Computed values

ZrTiPd (Amm2) by r2SCAN -> bulk modulus K 133 GPa
MgHfN<sub>2</sub> (I4<sub>1</sub>/amd, #141), start: r²SCAN by GW (G0W0@r²SCAN) -> calculated E<sub>gap</sub> 1.9 eV
Ti<sub>3</sub>Pd<sub>5</sub> (111) surface (P4/mmm, #123) by r2SCAN -> surface energy σ 1.8 J/m2
SrMg<sub>2</sub>P<sub>2</sub> (P-3m1, #164) by r²SCANh -> calculated E<sub>gap</sub> 2.3 eV
Ni<sub>16</sub>Sn<sub>15</sub>GeO<sub>48</sub> (R3, #146) by HSE06 -> volume 11 Å3/atom
L10 CoPt (P4/mmm), interstitial B by r2SCAN -> binding energy (BE) of one additional B atom -0.25 eV, partial atomic volume of a single added B atom 7.0 Å3, total magnetic moment of the cell with one extra B atom relative to the pristine cell -1.03 μB
Cu<sub>2</sub>GeSe<sub>2</sub>S (Imm2, #44) by HSE06 -> calculated E<sub>gap</sub> 0.2 eV
Ti(CO3)2 (R-3) by r²SCAN+rVV10 -> density 2.80 g/cc, decomposition energy ΔE<sub>d</sub> (compound minus competing phases) 53 meV/atom, cohesive energy of the solid 6.16 eV per atom
Bi<sub>2</sub>InO<sub>4</sub>F (I-4m2, #119) by HSE06 -> calculated smallest direct band-gap energy E<sub>g</sub>,dir 3.18 eV
Be<sub>15</sub>AlSi<sub>16</sub>As<sub>32</sub> (I-4, #82) by r2SCAN -> net spin moment 0.0 μB/atom
Hf<sub>2</sub>Ti<sub>3</sub>C<sub>4</sub> (C2/m, #12) by r2SCAN -> volume 12 Å3/atom
CrAl<sub>3</sub> (I4/mmm, #139) by r2SCAN -> majority-minus-minority spin polarisation of the current 0.00 %, smallest principal value of the plasma frequency tensor 3.18 eV, maximum plasma frequency over all directions 4.85 eV, ρ × λ 17.2 10⁻¹⁶ Ω m², ρλ along the best axis 14.1 10⁻¹⁶ Ω m², worst-axis ρλ product 30.1 10⁻¹⁶ Ω m²